Computed values

Formula; Space group; System; Theory; Remark; Result
monoclinic Ca3Pd2Au7(100) slab; C2/m; film thickness 13.5 Å; HSE06; -; average DOS within approximately ±0.2 eV of the Fermi level 0.315 states/eV per atom
monoclinic CrPd2Au6; C2/m; -; WC; not the ground state; "average DOS within approximately ±0.2 eV of the Fermi level 0.447 states/eV per atom; spin polarization P close to the Fermi level 26.65 %; maximum local spin moment 3.757 Bohr magnetons"
MoCo5; P-62m; (10-10) surface, 15.1 Å film; r2SCAN; doubtful; "average DOS within approximately ±0.2 eV of the Fermi level 1.022 states/eV per atom; spin polarization P close to the Fermi level -34.30 %; maximum local spin moment 1.898 Bohr magnetons"
trigonal Co4PdNi(11-20) slab; P3m1; film thickness 3.8 Å; HSE06; doubtful: the run may have ended in a false, metastable or unconverged electronic or spin state; "average DOS within approximately ±0.2 eV of the Fermi level 0.159 states/eV per atom; spin polarization P close to the Fermi level 9.98 %; maximum local spin moment 2.233 Bohr magnetons"
tetragonal ordered Sr0.5Ca1.5Zn(110) slab; P4mm; film thickness 7.9 Å; optPBE-vdW; doubtful; average DOS within approximately ±0.2 eV of the Fermi level 0.948 states/eV per atom
monoclinic ZrTa5Ru6(001) slab; P2/m; film thickness 20.4 Å; r²SCAN+SOC; -; average DOS within approximately ±0.2 eV of the Fermi level 0.646 states/eV per atom
tetragonal TaRuRhGe; I-4m2; -; BEEF-vdW; -; "average DOS within approximately ±0.2 eV of the Fermi level 0.354 states/eV per atom; mean magnitude of the group velocity on the Fermi surface 3.198 10⁵ m/s"
SrCo2GeN; Cmcm; -; r2SCAN; -; average DOS within approximately ±0.2 eV of the Fermi level 0.480 states/eV per atom
rhombohedral Hf4C3; R-3m; -; OFR2; -; average DOS within approximately ±0.2 eV of the Fermi level 0.392 states/eV per atom
tetragonal NpOSe(100) slab; P4/nmm; film thickness 9.5 Å; SOGGA; doubtful; "average DOS within approximately ±0.2 eV of the Fermi level 2.008 states/eV per atom; spin polarization P close to the Fermi level 100 %"
SrZn2Al2; -; (100) film, about 8 Å thick (on the ordered crystal's own axes); LDA; doubtful; average DOS within approximately ±0.2 eV of the Fermi level 0.465 states/eV per atom
trigonal ZrTiNb2N4; P3m1; -; MS-B86bl; -; average DOS within approximately ±0.2 eV of the Fermi level 0.346 states/eV per atom
CoCuAl; P21/m; (100) surface, 11.5 Å film; r2SCAN; -; "average DOS within approximately ±0.2 eV of the Fermi level 0.458 states/eV per atom; spin polarization P close to the Fermi level -33.43 %; maximum local spin moment 1.811 Bohr magnetons"
tetragonal Hf4MnFe3(110) slab; P4/mmm; film thickness 11.0 Å; r2SCAN; -; "average DOS within approximately ±0.2 eV of the Fermi level 0.599 states/eV per atom; spin polarization P close to the Fermi level -32.15 %; maximum local spin moment 3.498 Bohr magnetons"
tetragonal MgNi2Al(110) slab; P4/mmm; film thickness 6.1 Å; r2SCAN; -; average DOS within approximately ±0.2 eV of the Fermi level 0.597 states/eV per atom
cubic FeRh2In(110) slab; Fm-3m; film thickness 6.5 Å; HSE06; -; "average DOS within approximately ±0.2 eV of the Fermi level 0.361 states/eV per atom; spin polarization P close to the Fermi level -29.31 %; maximum local spin moment 3.724 Bohr magnetons"